With r²SCAN+rVV10, we obtain for GdKCs2I6 (space group #225) a μ_0M_s of 0.16 T. Calculations on Zn2Th (space group #191) with r2SCAN yield a closest Zn–Zn contact distance of 2.61 Å and a nearest-neighbour Th–Zn distance of 3.18 Å. With r2SCAN, we obtain for Au2Zn3 (space group Fdd2) a volume of 15 A^3/atom. Calculations on AlRh2Y6 (space group #71) with r2SCAN yield a bulk modulus of 66 GPa. With r2SCAN, we obtain for Pd2Ni2TiHf2P4 (space group #6) a Hf 5d partial density of states at the Fermi level per eV per Hf atom of 0.16, a Ti 3d partial density of states at the Fermi level per eV per Ti atom of 0.39, a Ni 3d partial density of states at the Fermi level per eV per Ni atom of 0.17, a Pd 4d partial density of states at the Fermi level per eV per Pd atom of 0.063 and a P 3p partial density of states at the Fermi level per eV per P atom of 0.068. With r2SCAN, we obtain for Rh6ScSiAs3 (space group #187) an average Bader charge of Sc of 1.68 e, an average Bader charge of Rh of -0.35 e, an average Bader charge of Si of 0.82 e and an average Bader charge of As of -0.14 e. Calculations on PaRhKS3 (space group #63) with r2SCAN yield a DOS at the Fermi level (SOC included) of 0.16 per eV per atom. Calculations on C12H8N2O4S2 (space group #15) with r²SCAN+rVV10 yield an average Bader charge of C of 0.02 e, an average Bader charge of H of 0.11 e, an average Bader charge of O of -0.50 e, an average Bader charge of N of 0.34 e and an average Bader charge of S of 0.11 e. With r2SCAN, we obtain for Cu4Gd4Rb2S9 (space group #12) a zz component of the Rb electric-field-gradient tensor in its principal axis system of -3.17 ×10²¹ V/m², a Rb-site field-gradient asymmetry parameter of 0.69, a Rb NQCC (absolute value) of 10.2 MHz and a highest nuclear quadrupole resonance frequency of rubidium of 5.51 MHz. Calculations on Fe7SnN2 (space group P4/mmm) with r2SCAN yield a nearest-neighbour Fe–N distance of 1.91 Å, a closest Fe–Fe contact distance of 2.66 Å and a nearest-neighbour Fe–Sn distance of 2.74 Å. Calculations on PaCrMgO6 (space group #5) with r2SCAN yield an absolute local spin moment on Cr including SOC of 0.89 Bohr magnetons and a net spin moment μS from a spin-orbit calculation of 1.00 μB per formula unit. With r²SCAN+rVV10, we obtain for SrNi(CN)4·5H2O (space group C2/m) a calculated E_gap of 2.1 eV.